{"compound": "holmium technetium hydride (Ho2TcH6)", "space_group": "Fm-3m", "method": "a learned potential, on a structure that the potential relaxed and DFT didn't", "volume after relaxation with a machine-learning interatomic potential instead of DFT [A^3/atom]": 9.60, "formation energy from a machine-learning potential on its own relaxed structure without DFT relaxation [eV per atom]": -0.568, "ΔE_MLIP vs. competing phases (MLIP-relaxed, not DFT-relaxed) [meV per atom]": 19}
{"compound": "HfCu4Si2", "space_group": "P42/mnm", "system": "(211) surface", "method": "r2SCAN meta-GGA", "γ_surf [J/m^2]": 1.68}
{"compound": "intermetallic TiMnCo4Zn2", "space_group": "P4/mmm", "method": "GGA-PBEsol", "largest atom-resolved magnetic moment [μB]": 2.39, "saturation magnetization [T]": 0.42, "magnitude of the spin polarization at the Fermi level [%]": 75, "energy gain of the FM state over the most stable alternative spin configuration [meV per magnetic atom]": 15}
{"compound": "Sr3PbO", "space_group": "P63/mmc", "system": "(20-21) surface", "method": "r2SCAN meta-GGA", "E_vac − EF [eV]": 2.80}
{"compound": "hafnium titanium nitride (Hf2Ti2N5)", "space_group": "Cmcm", "method": "r2SCAN meta-GGA", "enthalpy of formation [eV per atom]": -1.81}
{"compound": "cesium scandium hafnium oxide (CsScHf3O8)", "space_group": "Cm", "system": "(100) surface", "method": "r2SCAN meta-GGA", "γ_surf [J/m^2]": 0.76}
{"compound": "mercury tungsten oxide (HgW6O18)", "space_group": "P6", "method": "r2SCAN meta-GGA", "calculated band gap [eV]": 0.68}
{"compound": "wurtzite zinc sulfide", "space_group": "P63mc", "system": "wavelength: 355, thickness: 2000, diameter: 50, bias: 3, gap: HSE06, bands: semilocal, hole mobility: 280", "method": "a photodiode's simulation (drift-diffusion from r2SCAN and HSE06, with an input set by hand)", "remark": "for evenly absorbed light, since the calculation absorbs none", "photodetector bandwidth [GHz]": 12.18, "J_sat [A/cm²]": 1435.3}